First-principles data

HSE06 hybrid DFT gives an interstitial O2 molecule in amorphous In-Ga-Zn oxide (In:Ga:Zn = 4:2:3) (remark: a learned potential made the glass; not checked against measurements, and a related check on crystals missed) a standard deviation over sites beside voids of the transition level (0/-2) of 0.24 eV and a standard deviation over sites beside voids of the transition level (0/-1) of 0.19 eV.